At the ωB97M-V/SMD//B3LYP-D4 level, the intermediate in the aqueous cleavage of the Al-N bond of [Al(OH)3-NH2]⁻ (a cluster model of AlN in an alkali) by H2O2 (keeping its O-O bond) (3 further explicit waters, etchant at 1 mol/L, a path on which the metal first binds the new group; at this point: with the bond whole and a new group other than water on the metal) shows a Wiberg bond index (WBI) for the Al-N bond to the departing group of 0.33, an intrinsic atomic orbital partial charge on the central aluminum atom of 1.43 e and a q_IAO(leaving N) of -0.80 e. According to ωB97M-V/SMD//B3LYP-D4, the second transition state in the aqueous cleavage of the Al-N bond of Al(OH)2(H2O)-NHAl(OH)2(H2O) (a cluster model of AlN) by H2O2 (keeping its O-O bond) (3 further explicit waters, etchant at 1 mol/L, a path on which the metal first binds the new group; at this point: 2 H transfers) has a Wiberg bond index (WBI) for the Al-N bond to the departing group of 0.43, an intrinsic atomic orbital partial charge on the central aluminum atom of 1.46 e and a q_IAO(leaving N) of -1.05 e. According to ωB97M-V/SMD//B3LYP-D4, the second transition state in the aqueous cleavage of the Al-N bond of [Al(OH)3-NH2]⁻ (a cluster model of AlN in an alkali) by HCl (3 further explicit waters, etchant at 1 mol/L, its parts already together, a path on which the metal first binds the new group; at this point: Al-N breaks) has a Wiberg bond index (WBI) for the Al-N bond to the departing group of 0.15, an intrinsic atomic orbital partial charge on the central aluminum atom of 1.33 e and a q_IAO(leaving N) of -0.83 e. According to ωB97M-V/SMD//B3LYP-D4, the intermediate of the aqueous Al(OH)₂(H₂O)-NHAl(OH)₂(H₂O) + H₂PO₄⁻ reaction (Al–N cleavage, AlN cluster model) (3 further explicit waters, etchant at 1 mol/L, a path on which the metal first binds the new group; at this point: with the bond whole and a new group other than water on the metal) has a Wiberg bond index (WBI) for the Al-N bond to the departing group of 0.44, an intrinsic atomic orbital partial charge on the central aluminum atom of 1.47 e and a q_IAO(leaving N) of -1.05 e. According to ωB97M-V/SMD//B3LYP-D4, the transition state in the aqueous cleavage of the Al-N bond of Al(OH)2(H2O)-NHAl(OH)2(H2O) (a cluster model of AlN) by acid hydrolysis with H3O⁺ (3 further explicit waters, etchant at 1 mol/L, hydrolysis; at this point: Al-N breaks) has a Wiberg bond index (WBI) for the Al-N bond to the departing group of 0.10, an intrinsic atomic orbital partial charge on the central aluminum atom of 1.58 e and a q_IAO(leaving N) of -1.08 e. According to ωB97M-V/SMD//B3LYP-D4, the first TS of the aqueous Al(OH)₂(H₂O)-NHAl(OH)₂(H₂O) + HF reaction (Al-N bond breaking, cluster model of AlN) (3 further explicit waters, etchant at 1 mol/L, a path on which the metal first binds the new group; at this point: Al-F forms and H transfer) has a Wiberg bond index (WBI) for the Al-N bond to the departing group of 0.46, an intrinsic atomic orbital partial charge on the central aluminum atom of 1.54 e, a q_IAO(leaving N) of -1.06 e and a forming-bond Al–F Wiberg index of 0.09. According to ωB97M-V/SMD//B3LYP-D4, the intermediate in the aqueous cleavage of the Al-N bond of Al(OH)2(H2O)-NHAl(OH)2(H2O) (a cluster model of AlN) by HF with H3O⁺ (3 further explicit waters, etchant at 1 mol/L, its parts already together, a path on which the metal first binds the new group; at this point: with the bond whole and a new group other than water on the metal) has a Wiberg bond index (WBI) for the Al-N bond to the departing group of 0.42, an intrinsic atomic orbital partial charge on the central aluminum atom of 1.50 e, a q_IAO(leaving N) of -1.04 e and a WBI(Al–F, new bond) of 0.49. According to ωB97M-V/SMD//B3LYP-D4, the second transition state in the aqueous cleavage of the Al-N bond of Al(OH)2(H2O)-NHAl(OH)2(H2O) (a cluster model of AlN) by HF2⁻ with NH4⁺ (3 further explicit waters, etchant at 1 mol/L, its parts already together, a path on which the metal first binds the new group; at this point: Al-F forms) has a Wiberg bond index (WBI) for the Al-N bond to the departing group of 0.42, an intrinsic atomic orbital partial charge on the central aluminum atom of 1.49 e, a q_IAO(leaving N) of -1.04 e and a forming-bond Al–F Wiberg index of 0.11. According to ωB97M-V/SMD//B3LYP-D4, the intermediate in the aqueous cleavage of the Al-N bond of [Al(OH)3-NH2]⁻ (a cluster model of AlN in an alkali) by HF (3 further explicit waters, etchant at 1 mol/L, a path on which the metal first binds the new group; at this point: with the bond whole and a new group other than water on the metal) has a Wiberg bond index (WBI) for the Al-N bond to the departing group of 0.31, an intrinsic atomic orbital partial charge on the central aluminum atom of 1.47 e, a q_IAO(leaving N) of -0.80 e and a WBI(Al–F, new bond) of 0.46. At the ωB97M-V/SMD//B3LYP-D4 level, the first transition state in the aqueous cleavage of the Al-N bond of [Al(OH)3-NH2]⁻ (a cluster model of AlN in an alkali) by F⁻ (3 further explicit waters, etchant at 1 mol/L, a path on which the metal first binds the new group; at this point: Al-F forms) (remark: continuum solvation is poor at so high a charge) shows a Wiberg bond index (WBI) for the Al-N bond to the departing group of 0.32, an intrinsic atomic orbital partial charge on the central aluminum atom of 1.39 e, a q_IAO(leaving N) of -0.79 e and a forming-bond Al–F Wiberg index of 0.19.